DFT results

- one Cr atom on a free-standing trigonal-prismatic (1H) WS<sub>2</sub> monolayer with two adjacent S top-bottom pairs missing: HSE06+rVV10 on r2SCAN+rVV10 geometries (remark: the same calculation in r2SCAN+rVV10 missed its lab check) saddle-point energy for permeation relative to the free atom 0.15 eV, ΔE<sub>TS</sub> for passing through the sheet (ref. adatom on pristine sheet) 0.98 eV
- one Pb atom on free-standing graphene with a six-atom hole (one ring) whose 6 rim atoms each carry one F: HSE06+rVV10 on r2SCAN+rVV10 geometries (remark: the same calculation in r2SCAN+rVV10 missed its lab check) saddle-point energy for permeation relative to the free atom 0.63 eV, ΔE<sub>TS</sub> for passing through the sheet (ref. adatom on pristine sheet) 1.09 eV